DFT results

formula; case; method; remark; lower bound on the uptake rate on Cu(111) relative to that on SiO2 at 150 °C, as log10; lower bound on the uptake rate on Cu(111) relative to that on SiO2 at 250 °C, as log10; upper limit of log10(R_Cu(111)/R_SiO2) for uptake at 150 °C; upper limit of log10(R_Cu(111)/R_SiO2) for uptake at 250 °C
clean Cu(111) vs. amorphous SiO2 with 4.1 OH/nm²; "initial uptake of tetrakis(dimethylamido)zirconium after the inhibitor butanethiol (100 Pa; a full layer wherever it stays), gas-phase precursor at a pressure of 10 Pa"; transition-state theory on optB88-vdW//r²SCAN+rVV10 (no better than guessing on published processes); "r2SCAN+rVV10 missed its lab check on sticking probabilities; first steps on ideal surfaces, not a film's selectivity; one patch of a glass that a learned potential made; the limits are for a further step that takes 1 s or no time; the slab has a lower form; this approach missed its lab check on selectivity; uptake on Cu(111) is rough; uptake on SiO2 may be too high"; -35.5; -30.3; -28.8; -24.9